{"formula": "single B atom adsorbed on clean TiC(100)", "xc": "transition-state theory on r2SCAN+rVV10", "remark": "this method missed its lab check on barriers", "jump rate per path along the easiest diffusion direction at 25 °C [s⁻¹]": 1.8e-11, "jump rate per path along the easiest diffusion direction at 100 °C [s⁻¹]": 1.3e-06, "jump rate per path along the easiest diffusion direction at 250 °C [s⁻¹]": 0.46, "jump rate per path along the easiest diffusion direction at 400 °C [s⁻¹]": 570}
{"formula": "substrate-free ZrO2 film with a thickness of 6 cation layers, cut parallel to the (111) plane of the polar Pca21 crystal", "case": "polar axis c, 1×2 cell, with 2 × (OH⁻ added on the positive face and H⁺ added on the negative face), doped with 2 Al for Zr and 1 O vacancy per 92 Å² cell, dopants in the middle layers", "xc": "r2SCAN on r2SCAN+rVV10 geometries", "remark": "not checked against measurements; sensitive to the arrangement of H; its sign can depend on which middle layer the dopants took", "vacuum-level offset of the doped film minus that of the undoped film (positively polarized surface relative to negatively polarized surface) [eV]": 0.15}
{"formula": "CH3C(O)CC(CH3)O adsorbed on Mo(110) precovered with 11.4 O per nm²", "case": "1.75 nm² cell", "xc": "r2SCAN+rVV10//rev-vdW-DF2", "remark": "the same calculation in rev-vdW-DF2 missed its lab check on clean surfaces; the layer has a lower arrangement that the search missed", "ΔEf (vs. CH4(g), H2O(g), H2(g)) [eV]": 4.18}
{"formula": "an O vacancy near the interface of HfO2/SiO2 on Si(001) (model 2)", "case": "1.6 Å into the amorphous SiO2 from interface 3, the second interface of SiO2 with HfO2, at a site bonded to 1 Hf + 2 Si", "xc": "HSE06", "remark": "one site in one model; one charge is only metastable; the defect moves or rebonds away from this site; not converged with the cell's size; this method missed its lab check", "ε(+2/0) − E_VBM, Si [eV]": -0.29, "E_CBM(Si) − ε(+2/0) [eV]": 1.41, "defect level (+2/0) above EV of a-HfO2 [eV]": 2.46, "trap level (+2/0) below EC of a-HfO2 [eV]": 3.09, "defect level (+2/0) above EV of a-SiO2 [eV]": 3.33, "trap level (+2/0) below EC of a-SiO2 [eV]": 4.14}